Simulation summary

formula & symmetry & case & method & result \\
\hline
monoclinic LuAlBr₆ & C2, monoclinic & - & r²SCAN+D3(BJ) & volume 30.1 Å^3/atom \\
TiNi3Li2 & P4/mmm & on the lattice of TiNi3Zn2 & r²SCAN & ρλ figure of merit for c-axis transport 9.767 10⁻¹⁶ Ω m² \\
BiSeI & C2/m & - & rev-vdW-DF2 & harmonic mean of the directional hole effective masses 0.693 m_0; VRH shear modulus G 8.85 GPa; Young's modulus (Voigt–Reuss–Hill average) 23.26 GPa; Hill-averaged Poisson ratio 0.314 \\
orthorhombic K₂Ca₂IBr₅ & Amm2, orthorhombic & - & PET-OMat-S+D3(BJ) (machine-learned potential) & vt (polycrystal) 1.463 km/s; Debye temperature from elastic wave velocities 152.6 K \\